Simulation summary

amorphous oxide with a metal composition of In:Ga:Zn = 1:1:2, O atom (bonded to 3 In and 1 Zn at 1.97 to 2.33 Å), defect-free, quenched sample 4 / r2SCAN (remark: such values missed their lab check; a learned potential made the glass) / ¹⁷O quadrupole coupling constant (C_Q): 1.85 MHz / asymmetry parameter η of the electric field gradient tensor: 0.38
one Mn adatom on free-standing monolayer h-BN with a Stone-Wales defect, at the transition state for passing through / r2SCAN+rVV10 (remark: the atom heals the defect) / ΔE_def(sheet): 1.07 eV
Ni(CH2CHCH2)Cp adsorbed on Ni(111) / rev-vdW-DF2 (remark: this method missed its lab check) / formation energy (against Ni(CH2CHCH2)Cp(g)): -1.08 eV / ΔEf (vs. Ni(s), CH4(g), H2(g)): 8.73 eV
W(110) with adsorbed SiCl2CH3 / optB88-vdW//rev-vdW-DF2 (remark: the same calculation in rev-vdW-DF2 missed its lab check) / formation energy w.r.t. CH4(g) + SiH4(g) + HCl(g) + H2(g): -3.47 eV
the gas-phase protolysis CoCl2 + HI → CoClI + HCl / ωB97M-V//ωB97X-D3(BJ) (remark: this method missed its lab check on transition metals' reaction enthalpies) / enthalpy change from reactants to products at 298 K: -12.7 kJ mol⁻¹ / reaction Gibbs free energy (T = 100 °C, p = 1 bar): -14.0 kJ mol⁻¹ / reaction Gibbs free energy (T = 200 °C, p = 1 bar): -14.2 kJ mol⁻¹ / reaction Gibbs free energy (T = 300 °C, p = 1 bar): -14.5 kJ mol⁻¹ / reaction Gibbs free energy (T = 400 °C, p = 1 bar): -14.6 kJ mol⁻¹
monoclinic hafnia (P21/c), H-Ba pair (H_i–Ba_Hf), charge -1, C1 symmetry / PBEsol at r2SCAN's lattice / bond length r(H–O) in the defect centre: 0.993 Å / H···O distance from the defect H atom to the nearest acceptor it points toward: 1.839 Å
O vacancy plus added NH near the interface between amorphous Al2O3 and the amorphous InGaZn4O7 beneath it, 0.2 Å into the amorphous Al2O3 from interface 1 / r2SCAN (remark: one site in one model; one charge is only metastable; the passivant doesn't stay bonded at the defect; the same calculation in HSE06 missed its lab check) / (0/-1) charge transition level above the a-InGaZn4O7 VBM: 4.25 eV / (0/-2) charge transition level above the a-InGaZn4O7 VBM: 2.85 eV
Na atom inserted into amorphous Ti37Al27C36, relaxed from the largest voids, mean over sites / r2SCAN (remark: a learned potential made the glass) / magnetic moment of Na at rest (not at a saddle point): 0.0 μB / dNN of Na at its relaxed site: 2.37 Å
reaction Rh(MeCp)(chd)* + O* → Rh(cyclo[CH2CHCHCHCHCH])(MeCp)* + OH* on Rh(211), chd: 1,3-cyclohexadiene / optB88-vdW//rev-vdW-DF2 (remark: the same calculation in rev-vdW-DF2 missed its lab check) / activation barrier with respect to the separately adsorbed reactants: 1.09 eV
wurtzite AlN doped with 41.7% Sc on the cation sites, (0001) film at +3% biaxial strain, one quasi-random Al28Sc20N48 cell, single domain / r2SCAN (remark: not checked against measurements; functionals disagree widely) / e33: 4.22 C m⁻²
amorphous InGaZnO4 (a-InGaZnO4), Zn atom (with a share of the trapped electrons; neighbours O at 1.96, 2.01 and 2.12 Å; nearest metal Ga at 2.35 Å; 2.63 Å from the defect) at interstitial H (charge -1; as a hydroxyl; nearest metals Zn at 2.3 Å, Zn at 2.5 Å, Ga at 2.6 Å, Zn at 2.6 Å and Ga at 2.7 Å) / LAK on r2SCAN geometries (remark: such values missed their lab check; a learned potential made the glass; metals trap two of the electrons, and in HSE06 such forms are almost never as stable as charge +1) / ⁶⁷Zn quadrupolar coupling constant C_Q: -25.3 MHz / asymmetry parameter η of the electric field gradient tensor: 0.75
the reaction SiH3SiH2SiH2* → SiH3SiH2* + SiH2* on Si-terminated Mo5Si3(110) / rev-vdW-DF2 / length of the breaking Si-Si bond at the TS: 3.24 Å / TS imaginary mode frequency with a frozen slab (absolute value): 17 cm-1 / transition-state net Bader charge of the adsorbate: -0.55 e / ZPE correction to the forward barrier: -0.01 eV
β-silicon nitride (P63/m), C on the N site (CN), charge 0, spin 1/2, on the N site with 3 Si at a mean 1.73 Å, about C3h symmetry, nucleus: Si with 3 N at 1.73 to 1.74 Å and 1 C at 1.81 Å, 1.81 Å from the atom with the most spin, mean of 3 alike / PBEsol on HSE06 geometries (remark: the isotropic part lacks core polarization) / ²⁹Si isotropic hyperfine coupling constant: 29.7 MHz / anisotropic part b of the silicon-29 hyperfine interaction (where A∥ = a + 2b): -1.30 MHz
clean p(2×2)-reconstructed Si0.5Ge0.5(100) surface with asymmetric dimers, reaction PCl3 → PCl2* + Cl*, 1.22 nm² cell, gas at 10 Pa / transition-state theory on rev-vdW-DF2//r2SCAN+rVV10 (remark: this method missed its lab check on sticking probabilities; an upper limit; no saddle was found; one random arrangement of the alloy) / log10 of the reaction probability per surface collision at 250 °C: 0.0
amorphous oxide with a metal composition of In:Ga:Zn = 2:1:1, O atom (neighbours Ga at 2.00 Å (which has 5 O), In at 2.06 Å (4 O), In at 2.27 Å (5 O), In at 2.31 Å (3 O); 2.82 Å from the defect) at an O vacancy holding one H (charge -1; as H on metal; the missing O was bonded to 4 In; nearest metals In at 1.9 Å, In at 2.4 Å, In at 2.7 Å, In at 2.9 Å and In at 3.5 Å) / r2SCAN (remark: not checked against measurements; a learned potential made the glass; it may ionize in a larger cell; metals trap two of the electrons, and in HSE06 such forms are almost never as stable as charge +1; without the cell's charged background, about 0.2 eV higher per unit of positive charge; with the core hole its sign may differ) / initial-state O 1s core-level binding energy shift relative to the O average in the defect-free film: 0.57 eV / initial-state chemical shift of the O 1s XPS binding energy from the same atom's defect-free value: 0.49 eV
molybdenum (Im-3m), atomic F adsorbate on the (110)-oriented surface, unreconstructed, with the step along [1-11], on the vicinal (5 4 -1) surface with terraces 11.5 Å wide, one F per 8.1 Å of step, with F at the step, bonded to 2 Mo of the step's edge / PBEsol (remark: converged only to about 0.04 eV) / ΔΦ relative to the clean surface: 0.19 eV
one Ti atom on free-standing monolayer 1H-MoS2 with two neighbouring empty S columns, at the transition state for passing through / r2SCAN+rVV10 / ΔE_def(sheet): 3.61 eV
unsupported (011) nanosheet comprising 8 cationic layers of orthorhombic Pca21-Hf0.5Zr0.5O2, polar axis c, Hf and Zr in alternate planes, with 3 × (O replaced by 2 F) on each face per 37 Å² cell / LDA on r2SCAN+rVV10 geometries (remark: not checked against measurements; includes the effect of the field from its faces' net charge) / slab excess energy over the bulk crystal and isolated HF and H2O at 0 K, divided by the combined area of both faces: -0.781 J/m2 / formation energy relative to bulk monoclinic P21/c and gas-phase HF and H2O at 0 K: -185.2 meV per cation
tBuNH2 adsorbed on hydroxylated anatase TiO2(001), with 4.7 terminal OH per nm², coverage 0.78 per nm², reacted: C4H12N (with H from the surface, unbound) / HSE06-D3//r2SCAN+rVV10 (remark: not checked against measurements; the real surface's reconstruction is left out; other products may be lower) / E_ads for reactive adsorption from the gas phase (negative if exothermic): -1.41 eV
isolated neutral Sb–Hf atom pair, lowest electronic state found, relative to the separate atoms / scalar-relativistic r2SCAN (remark: not checked against measurements) / potential energy of interaction with the atoms 0.9 Å apart: 440.7 eV / potential energy of interaction with the atoms 1 Å apart: 280.7 eV
TMS-functionalized α-cristobalite SiO2(101) with 2.4 O-TMS and 2.4 OH per nm², surface Si atom (bonded to O and 2 C, and to O of the adsorbate; 1.2 Å below the adsorbate-free surface's top heavy atom) beside reacted O2 (turned into CH3O2 (with CH3 from the slab, on Si)), coverage 0.61 per nm² / r2SCAN ΔSCF on r2SCAN+rVV10 geometries (remark: its lab check passed, but had no case like this; one of several forms of this termination; other products may be lower) / Si 2p3/2 binding energy (referenced to the vacuum level of the adsorbate-free surface, calibrated to one measured line): 106.64 eV / XPS chemical shift of Si 2p3/2 from the substrate component: -1.20 eV / initial-state term of ΔEB(Si 2p3/2) relative to the substrate line: -1.04 eV / Si 2p3/2 core-level shift from the substrate line (final-state part only): -0.16 eV
CHCCHCHCHC adsorbate on Ru/Si-terminated RuSi(110) in the CsCl structure / RPBE//rev-vdW-DF2 (remark: the same calculation in rev-vdW-DF2 missed its lab check) / formation energy w.r.t. CH4(g) + H2(g): 9.51 eV
Si4O5N2 on Si(001), Si dangling bond (backed by two N and one O) with added F (charge 0; 4.1 Å into the amorphous Si4O5N2 from the interface; nearest its centre are F at 0.8 Å, Si at 0.8 Å and O at 1.9 Å) in a stack / PBEsol on HSE06 geometries (remark: atoms' shifts narrowly missed their lab check; one small model of the interface) / defect-induced initial-state Si 2p CLS of a single atom at 0.8 Å from the centre of the defect: 0.78 eV / defect-induced initial-state O 1s CLS of a single atom at 1.9 Å from the centre of the defect: 0.17 eV / mean initial-state N 1s core-level shift (CLS) in binding energy due to the defect for 2 atoms at 2.1 Å from its centre: 0.15 eV / defect-induced initial-state Si 2p CLS of a single atom at 2.6 Å from the centre of the defect: 0.12 eV / defect-induced initial-state N 1s CLS of a single atom at 2.8 Å from the centre of the defect: -0.04 eV / defect-induced initial-state O 1s CLS of a single atom at 2.8 Å from the centre of the defect: -0.14 eV
polar orthorhombic (Pca21) ZrO2 with 12.5% Ce on the cation sites, the dopants clustered on neighbouring sites, stress-free, Zr28Ce4O64 cell, uniform polarization reversal through the tetragonal structure / r2SCAN (remark: not checked against measurements) / ferroelectric switching barrier: 22.0 meV per formula unit / energy of the polarization-reversed state with respect to the starting state, for a fixed dopant arrangement: 0.0 meV per formula unit / spontaneous polarisation along c, taken as half the switched charge: 45.0 μC/cm²